DFT results

Task: estimate the rev-vdW-DF2 result for NH₃ adsorbed on (110)-oriented, Al/Co-terminated CoAl after prior adsorption of 3.3 I atoms per nm² (0.91 nm² cell).
Answer: minimum adsorbate–surface N–Co distance 2.05 angstrom and d_max(N-H) within the adsorbate 1.03 angstrom